Simulation summary

r²SCAN predicts that CdGeAsP (Cc, monoclinic) has an energy spacing of the two uppermost valence bands of 0.17 eV.

r²SCAN gives Na3Dy3PaS8 (R-3m) an effective mass of conduction electrons within the a–b plane of 0.94 m_0 and an electron effective mass along [001] of 0.98 m_0.

r²SCAN gives NbV2C2 (R-3m, rhombohedral) a magnitude of the V quadrupole coupling constant of 1.35 MHz, a position of the highest-frequency peak in the vanadium NQR spectrum of 0.289 MHz, a principal component of the electric field gradient at the carbon site of 0.26 ×10²¹ V/m² and an EFG asymmetry parameter η at the C site of 0.00.

r²SCAN predicts that Mg5Ag5Ga2 (C2/m, monoclinic) has an interband part of Im ε(ω) at a photon energy of 3 eV of 8.1 and an interband part of Im ε(ω) at a photon energy of 5 eV of 2.2.

r²SCAN gives HfCoAs2 (P4/nmm, tetragonal) an electronic density of states N(EF) with SO coupling of 0.31 per eV per atom.

HSE06 gives Na2Ce3Br8 (P1, triclinic) a calculated direct band gap of 0.72 eV.

r2SCAN+U predicts that low-temperature clinopyroxene LiVSi2O6 has a minimum silicon–oxygen bond distance d_min of 1.60 Å, a minimum vanadium–oxygen bond distance d_min of 1.92 Å and a minimum lithium–oxygen bond distance d_min of 2.03 Å.

r²SCAN gives Cs2ReClF5 (I4mm, tetragonal) an average partial charge on cesium by Bader partitioning of 0.93 e, an average partial charge on rhenium by Bader partitioning of 2.39 e, an average partial charge on chlorine by Bader partitioning of -0.62 e and an average partial charge on fluorine by Bader partitioning of -0.72 e.